First-principles data

Formula; Symmetry; Case; Method; Remark; Result
Mg6GaSn; #123; neutral Mg vacancy (next to 4 Ga and 8 Mg), 32-atom cell; HSE06; -; D(E) averaged from about 0.4 eV below to about 0.4 eV above E_F 0.333 states/eV per atom
L21 MgNi2Sb; -; substitutional Pb impurity at the Sb site, 1 in 8; LDA; -; D(E) averaged from about 0.4 eV below to about 0.4 eV above E_F 0.472 states/eV per atom
diamond-cubic Ge; Fd-3m; Te substituting for Ge, 1 in 32; PBEsol; -; D(E) averaged from about 0.4 eV below to about 0.4 eV above E_F 0.226 states/eV per atom
Ca3PdZn8; #12; -; EV93; -; D(E) averaged from about 0.4 eV below to about 0.4 eV above E_F 0.418 states/eV per atom
Sr2Pd4PAs3; #115; neutral Pd-on-As antisite defect (4-fold site), 40-atom cell; HSE06; -; D(E) averaged from about 0.4 eV below to about 0.4 eV above E_F 0.423 states/eV per atom
YbH2O2Cl; #11; substitutional S impurity at the Cl site, 1 in 4; r²SCAN; doubtful; D(E) averaged from about 0.4 eV below to about 0.4 eV above E_F 2.247 states/eV per atom
Hf3WC4; #12; -; v2-sregTM; -; D(E) averaged from about 0.4 eV below to about 0.4 eV above E_F 0.214 states/eV per atom
Sr2AuGa4Ge3; #115; neutral interstitial Xe, 40-atom cell; PBEsol; -; D(E) averaged from about 0.4 eV below to about 0.4 eV above E_F 0.304 states/eV per atom
CuSbSnS4; #74; neutral interstitial H, 28-atom cell; r²SCAN; -; D(E) averaged from about 0.4 eV below to about 0.4 eV above E_F 0.185 states/eV per atom
Mg3Y3Au2Al; #189; neutral Mg self-interstitial, 27-atom cell; vdW-DF3-opt2; -; D(E) averaged from about 0.4 eV below to about 0.4 eV above E_F 0.557 states/eV per atom
Y4GeBi2Te; P2/m; neutral Bi-on-Te antisite, 32-atom cell; HISS; -; D(E) averaged from about 0.4 eV below to about 0.4 eV above E_F 0.140 states/eV per atom
MgMoPt6; P4/mmm; -; HSE06; -; D(E) averaged from about 0.4 eV below to about 0.4 eV above E_F 0.472 states/eV per atom
MgLaSn; P63/mmc; neutral C interstitial, 36-atom cell; BLYP; -; D(E) averaged from about 0.4 eV below to about 0.4 eV above E_F 0.552 states/eV per atom
SrZnF5; #15; substitutional Na impurity at the Sr site, 1 in 4; r²SCAN; doubtful: the average over energy may be far from the value at the Fermi level itself, and can even change the other way; D(E) averaged from about 0.4 eV below to about 0.4 eV above E_F 0.642 states/eV per atom
Pt7Ag5; #12; -; v2-sregTM; -; D(E) averaged from about 0.4 eV below to about 0.4 eV above E_F 0.619 states/eV per atom
AmOCl; #129; -; r²SCAN; doubtful; "D(E) averaged from about 0.4 eV below to about 0.4 eV above E_F 0.823 states/eV per atom; spin polarization near E_F 100 %"
LiBa3Ta2O9; #164; neutral interstitial B, 30-atom cell; HSE06; -; D(E) averaged from about 0.4 eV below to about 0.4 eV above E_F 0.060 states/eV per atom
InZr5N4; #12; -; PBEsol; -; D(E) averaged from about 0.4 eV below to about 0.4 eV above E_F 0.563 states/eV per atom
BaMgAg2In2; #164; substitutional Pb impurity at the In site, 25% Pb; MS-PBEl; -; D(E) averaged from about 0.4 eV below to about 0.4 eV above E_F 0.457 states/eV per atom
MgScRhPt; #216; neutral Pt vacancy, 32-atom cell; v2-sregTM; -; D(E) averaged from about 0.4 eV below to about 0.4 eV above E_F 0.454 states/eV per atom
Ca3Au4; R-3; Zn substituting for Au (site 1 of 3), 1 in 16; r2SCAN+SOC; -; D(E) averaged from about 0.4 eV below to about 0.4 eV above E_F 0.429 states/eV per atom
MoCrC2; #164; -; r2SCAN+rVV10; -; D(E) averaged from about 0.4 eV below to about 0.4 eV above E_F 0.477 states/eV per atom
Zr3AlN; Cmcm; Hf substituting for Zr (14-fold site), 16.7% Hf; PBEsol; -; D(E) averaged from about 0.4 eV below to about 0.4 eV above E_F 0.595 states/eV per atom
ScRh3Si7; #167; substitutional As impurity at the Si site (8-fold site), 1 in 28; HSE06; -; D(E) averaged from about 0.4 eV below to about 0.4 eV above E_F 0.185 states/eV per atom
Nb8RhCo2Sb4; I-42m; neutral Sb vacancy, 30-atom cell; r²SCAN; -; D(E) averaged from about 0.4 eV below to about 0.4 eV above E_F 0.793 states/eV per atom
Ga5Al3N5P3; #156; substitutional Si impurity at the Ga site (site 4 of 5), 1 in 15; PBEsol; -; D(E) averaged from about 0.4 eV below to about 0.4 eV above E_F 0.121 states/eV per atom
cubic Laves phase TiCo2; -; substitutional Au impurity at the Co site, 1 in 16; HSE06; -; "D(E) averaged from about 0.4 eV below to about 0.4 eV above E_F 0.457 states/eV per atom; spin polarization near E_F -4.31 %; maximum local spin moment 1.783 μB"
Ti3ZnAl2; #123; substitutional Pb impurity at the Al site, 1 in 18; r2SCAN-L; -; D(E) averaged from about 0.4 eV below to about 0.4 eV above E_F 0.887 states/eV per atom
L12 TiRh3; -; substitutional Fe impurity at the Ti site, 1 in 8; r²SCAN; -; "D(E) averaged from about 0.4 eV below to about 0.4 eV above E_F 0.850 states/eV per atom; spin polarization near E_F 2.10 %; total magnetic moment per cell 3.027 μB; maximum local spin moment 3.426 μB"
Cu3Sn; P63/mmc; Hf substituting for Sn, 1 in 6; HSE06; -; D(E) averaged from about 0.4 eV below to about 0.4 eV above E_F 0.246 states/eV per atom
Ca2AgPdZn; C2/c; -; optB88-vdW; -; D(E) averaged from about 0.4 eV below to about 0.4 eV above E_F 0.488 states/eV per atom
MnB; #141; substitutional vanadium impurity at the Mn site, 1 in 16; r²SCAN; -; "D(E) averaged from about 0.4 eV below to about 0.4 eV above E_F 0.379 states/eV per atom; spin polarization near E_F 10.44 %; total magnetic moment per cell 32.29 μB; maximum local spin moment 2.372 μB"